First-principles data

Task: estimate the PBEsol result for Hf5N4 (I4/m, no. 87).
Answer: E_f -1.7 eV atom⁻¹

Task: estimate the PBEsol result for NaLi2Lu3Rh3Sb3 (Imm2, no. 44).
Answer: speed of sound (shear waves, polycrystal) 2.360 km/s and ΘD (elastic) 301.4 K

Q: What does r²SCAN give for Ti substituting for Al (6-fold site) in Bi2Al4O9 (Pbam) (1 in 8)?
A: The unit-cell edge length a is 7.783 angstrom, the b-axis lattice constant is 8.150 angstrom, the c-axis lattice parameter is 5.788 angstrom, the average distance from the impurity site to the 6 nearest atoms is 2.021 angstrom and the lattice volume change on a per-atom basis is 2.515 %.

Task: estimate the HSE06 result for the (101) surface of CaFe2Si2 (I4/mmm) (3.6 Å film).
Answer: magnetization M 0.8 μB/atom

Q: What does HSE12s give for BaSn2Te3(0 1 0) surface (P-1, no. 2) (thickness t = 20.9 Å)?
A: The calculated direct gap Eg,dir is 0.839 eV.

Task: estimate the PBEsol result for Rb3Mn2Br7(0 0 1) surface (I4/mmm, no. 139) (thickness t = 13.6 Å) (remark: not the ground state).
Answer: E_surf 0.1 J/m^2

Q: What does BEEF-vdW give for Zr2FeAl3 (R-3m, no. 166)?
A: The mean density of states in a window of roughly ±0.4 eV centred on EF is 0.934 states/eV per atom, the spin polarisation in the vicinity of the Fermi level is -5.11 % and the maximum spin magnetic moment on a single atom is 2.008 Bohr magnetons.

Q: What does PBEsol give for Ga substituting for Zn (14-fold site) in LaPd4Zn8 (C2/m) (1 in 16)?
A: The mean density of states in a window of roughly ±0.4 eV centred on EF is 0.460 states/eV per atom.

Task: estimate the vdW-DF-cx result for a neutral vacancy on the copper sublattice in Pd3Au4Cu (C2/m, no. 12) (supercell size: 32 atoms, reference: pure elements) (remark: doubtful: it includes the strain energy of another functional's geometry).
Answer: defect formation energy 1.6 eV

Q: What does mBEEF give for Fe2IrAl3(1 1 0) surface (P4/mmm, no. 123) (thickness t = 6.2 Å)?
A: The mean density of states in a window of roughly ±0.2 eV centred on EF is 0.600 states/eV per atom, the spin polarisation in the vicinity of the Fermi level is -35.70 % and the maximum spin magnetic moment on a single atom is 2.269 Bohr magnetons.

Task: estimate the HSE03 result for Mn2SnF6(11-20) surface (P-31m, no. 162) (thickness t = 5.5 Å).
Answer: ionisation energy 6.6 eV

Task: estimate the PET-OMat-S (machine-learned potential) result for a neutral vacancy on the yttrium sublattice (next to 3 In, 3 Sn and 2 Y) in Y10In3Sn3 (P-62m, no. 189) (supercell size: 32 atoms, reference: pure elements).
Answer: defect formation energy 2.4 eV

Q: What does MACE-MPA-0 (machine-learned potential) give for Zr2Ti2CrN5 (I4/mmm, no. 139)?
A: The E_f is -1.4 eV atom⁻¹.

Task: estimate the HISS result for SrCa2Cu9(1 0 0) surface (C2/m, no. 12) (thickness t = 4.2 Å) (remark: doubtful: it includes the strain energy of another functional's geometry).
Answer: E_surf 0.8 J/m^2

Q: What does PBEsol give for a neutral vacancy on the palladium sublattice (site 2 of 2) in TiPd6Ni (P4/mmm, no. 123) (supercell of 32 atoms) (remark: doubtful: the cells may be in different spin or electronic states, so their differences needn't come from the stated change)?
A: The total spin moment ms of the cell is 0.174 Bohr magnetons.

Q: What does r2SCAN+SOC give for the (100) surface of Ti2MoGe2 (P4/mbm) (13.2 Å film)?
A: The mean density of states in a window of roughly ±0.2 eV centred on EF is 0.677 states/eV per atom.